DFT results

Crystal	Symmetry	Case	Method	Remark	Volumetric strain at a tensile strain of 15% [%]	Volumetric strain at a tensile strain of 17.5% [%]	Volumetric strain at a tensile strain of 20% [%]	Volumetric strain at a tensile strain of 22.5% [%]	Volumetric strain at a tensile strain of 25% [%]	Volumetric strain at a tensile strain of 27.5% [%]
CoAl (cobalt aluminide)	#221	uniaxial tension along [111] superimposed on a constant hydrostatic pressure of 4 GPa, other stress components relaxed, stress and strain relative to the hydrostatic state	r²SCAN	run without spin, though a magnetic state lies lower at the highest stress	8.8	10.1	11.4	12.6	13.8	15.0